DFT results

SiH3(NiPr2) adsorbed on H-terminated Si(111), with one H on each top Si atom, coverage 0.87 per nm², intact by r2SCAN+rVV10 -> minimum nonbonded Si(ads)···H(surf) distance 2.87 Å, largest adsorption-induced change in Si-H bond length -0.012 Å